Computed values

crystal, symmetry, theory, result
ScZrFeRh, #99, DFT-r2SCAN, K_0 137 GPa
NaCaAlF6·H2O, C2/c, DFT-r2SCAN, average Na Bader charge 0.92 e; average Ca Bader charge 1.71 e; average Al Bader charge 2.64 e; average O Bader charge -1.26 e; average H Bader charge 0.63 e; average F Bader charge -0.88 e
BaAgCoF₆, #1, r2SCAN+U, average Ag Bader charge 0.82 e; average Ba Bader charge 1.75 e; average Co Bader charge 1.97 e; average F Bader charge -0.76 e
Zr₆IrPt, #139, DFT-r2SCAN, average Zr Bader charge 0.64 e; average Ir Bader charge -2.00 e; average Pt Bader charge -1.87 e